{"compound": "the gas-phase dissociation CrF5 → CrF4 + F", "method": "CCSD(T)//ωB97X-D3(BJ)", "remark": "not checked against measurements; some of this molecule's thresholds have a large triples correction", "bond dissociation energy (BDE) at 0 K [eV]": 1.35}
{"compound": "Fe(OAc)3(g) dissociating to Fe(OAc)2(g) and OAc(g)", "method": "B2GP-PLYP-D3(BJ)//ωB97X-D3(BJ)", "remark": "not checked against measurements", "bond dissociation energy (BDE) at 0 K [eV]": 2.76}
{"compound": "gas-phase dissociation Co(CO)2(NO)(PMe3) → Co(CO)(NO)(PMe3) + CO", "method": "B2GP-PLYP-D3(BJ)//ωB97X-D3(BJ)", "remark": "not checked against measurements", "bond dissociation energy (BDE) at 0 K [eV]": 1.69}
{"compound": "gas-phase dissociation SiF2(OSiMe3) → SiF2 + OSiMe3", "method": "CCSD(T)//ωB97X-D3(BJ)", "remark": "not checked against measurements", "bond dissociation energy (BDE) at 0 K [eV]": 3.76}
{"compound": "gas-phase dissociation Zr(NMe2)3(SMe) → Zr(NMe2)3 + SMe", "method": "ωB97M-V//ωB97X-D3(BJ)", "remark": "not checked against measurements", "bond dissociation energy (BDE) at 0 K [eV]": 3.85}
{"compound": "P(NCO)3(g) dissociating to P(NCO)2(g) and NCO(g)", "method": "CCSD(T)//ωB97X-D3(BJ)", "remark": "not checked against measurements", "bond dissociation energy (BDE) at 0 K [eV]": 3.68}
{"compound": "the gas-phase dissociation BCl2(hfac) → BCl(hfac) + Cl", "system": "hfac: hexafluoroacetylacetonato", "method": "r2SCAN-D4//ωB97X-D3(BJ)", "remark": "not checked against measurements", "bond dissociation energy (BDE) at 0 K [eV]": 2.59}
{"compound": "gas-phase dissociation LaCl2(OEt) → LaCl(OEt) + Cl", "method": "r2SCAN-D4//ωB97X-D3(BJ)", "remark": "not checked against measurements", "bond dissociation energy (BDE) at 0 K [eV]": 5.25}
{"compound": "the gas-phase dissociation TeMe(NHtBu) → TeMe + NHtBu", "method": "CCSD(T)//ωB97X-D3(BJ)", "remark": "not checked against measurements", "bond dissociation energy (BDE) at 0 K [eV]": 2.06}
{"compound": "gas-phase dissociation PtCp2 → PtCp + Cp", "method": "ωB97M-V//ωB97X-D3(BJ)", "remark": "not checked against measurements", "bond dissociation energy (BDE) at 0 K [eV]": 3.49}
{"compound": "gas-phase dissociation P(OEt)3 → P(OEt)2 + OEt", "method": "CCSD(T)//ωB97X-D3(BJ)", "remark": "not checked against measurements; a structure keeps a stray imaginary mode", "bond dissociation energy (BDE) at 0 K [eV]": 4.03}
{"compound": "gas-phase dissociation Cu(thd)2 → Cu(thd) + thd", "system": "thd: 2,2,6,6-tetramethyl-3,5-heptanedionato", "method": "r2SCAN-D4//ωB97X-D3(BJ)", "remark": "not checked against measurements", "bond dissociation energy (BDE) at 0 K [eV]": 3.66}
{"compound": "the gas-phase dissociation Pt(C2Me2)(CO)2 → Pt(C2Me2)(CO) + CO", "system": "C2Me2: 2-butyne", "method": "B2GP-PLYP-D3(BJ)//ωB97X-D3(BJ)", "remark": "not checked against measurements", "bond dissociation energy (BDE) at 0 K [eV]": 1.37}
{"compound": "SnCl3(O2CH)(g) dissociating to SnCl3(g) and O2CH(g)", "method": "CCSD(T)//ωB97X-D3(BJ)", "remark": "not checked against measurements", "bond dissociation energy (BDE) at 0 K [eV]": 3.84}
{"compound": "gas-phase dissociation NbF5(PMe3) → NbF5 + PMe3", "method": "B2GP-PLYP-D3(BJ)//ωB97X-D3(BJ)", "remark": "not checked against measurements", "bond dissociation energy (BDE) at 0 K [eV]": 1.26}
{"compound": "gas-phase dissociation BH(tBu)2 → B(tBu)2 + H", "method": "ωB97M-V//ωB97X-D3(BJ)", "remark": "not checked against measurements", "bond dissociation energy (BDE) at 0 K [eV]": 4.45}